Computed values

Formula  Symmetry  Theory  Energy of mixing from CdZn3Se3Te and CdHg3Se3Te in the Cm structure [meV/atom]
HgZn2CdSe3Te  Cm  r2SCANh  0.337